{"formula": "bixbyite indium oxide", "sg": "Ia-3, cubic", "case": "In-site Fe, charge +1, spin 2, on the In site with 6 O at a mean 2.19 Å, about C2 symmetry, nucleus: In with 6 O at 2.17 to 2.21 Å, 3.36 Å from the atom with the most spin, mean of 2 alike", "xc": "HSE06", "¹¹⁵In nuclear quadrupole coupling constant [MHz]": 168, "η": 0.13, "spin density integrated over the atom's Voronoi cell [electrons]": 0.003, "s-orbital spin population in the atom's PAW sphere [electrons]": 0.001, "p-orbital spin population in the atom's PAW sphere [electrons]": 0.002}
{"formula": "InGaZnO4 (IGZO)", "sg": "P2/m, monoclinic", "case": "antisite Zn on the Ga sublattice complexed with Ga-site Al, Ga and Zn ordered in rows, charge 0, spin 1/2, about Cs symmetry, nucleus: In with 6 O at 2.15 to 2.23 Å, 4.42 Å from the atom with the most spin, mean of 2 alike", "xc": "PBEsol on HSE06 geometries", "remark": "the sign means little, as η is near 1", "¹¹⁵In nuclear quadrupole coupling constant [MHz]": 146}